Crystal, Space group, Theory, Remark, Mixing enthalpy with respect to Pm-3m SrTiO3 and Pm-3m SrRuO3 [meV per atom]
cubic Sr2TiRuO6, Fm-3m, r2SCAN, doubtful: the cell and its end members may not have kept one structure, -27.00